Calculated properties

crystal; theory; remark; result
Zn(0001)/MoC(10−10); r²SCAN+rVV10; -; "work of separation 2.03 J/m²; work of adhesion (at most twice the metal's surface energy) 1.15 J/m²; contact angle 0 degrees; spacing 2.27 Å"
InSe(0001) (P63/mmc)/Si(110) (Fd-3m) stack, lattice match 3; r²SCAN+rVV10; -; "work of separation 0.592 J/m²; shortest distance across 2.30 Å; interface dipole 0.413 eV"
CdF2(111) (Fm-3m)/Na3PaF8(112) (I4/mmm) stack; r²SCAN+rVV10; -; "work of separation 0.888 J/m²; shortest distance across 2.23 Å; interface dipole -0.443 eV"
YGa2(10-11) (P6/mmm)/InGaP2(100) (P-4m2) [zincblende (110)] stack; r²SCAN+rVV10; this method failed a lab check: work of separation; work of separation 1.57 J/m²